reactant complex of the gas-phase oxidative addition Rh(hfac)(CO) + H2O → RhH(hfac)(OH)(CO), singlet; hfac: hexafluoroacetylacetonate; ωB97X-D3(BJ); O–H separation for the bond that undergoes scission in the reaction: 0.97 Å; O-H MBO (bond broken on reaction): 0.95; Rh–O distance (bond formed in the reaction): 2.13 Å; MBO of the Rh–O bond that forms in the reaction: 0.41; Rh–H distance (bond formed in the reaction): 2.52 Å; MBO of the Rh–H bond that forms in the reaction: 0.00